Computed values

F6 Ni1 Tl2 Zn1 in P4/mmm | r²SCAN+U | m_e* (DOS) 0.90 m₀ | conduction-band effective DOS at 300 K 2.1e+19 per cm³ | ΔE to next CB (same spin) 0.10 eV | hole effective mass 2.0 m₀ | m_dh* 5.3 m₀ | effective density of states for holes at T = 300 K 3e+20 per cm³